compound	symmetry	system	functional	remark	highest zone-center phonon frequency [cm-1]
Bi2GeS	#122	same cell size and shape as Tl2GeS	r²SCAN	without LO-TO splitting	196
MgPb3O4	#215	-	HSE06	without LO-TO splitting	453
LiCd2GaSe4	#82	-	PET-OMat-S (machine-learned potential)	without LO-TO splitting	335
Mg2ZnHg3Se3Te3	#8	-	PBEsol	without LO-TO splitting	238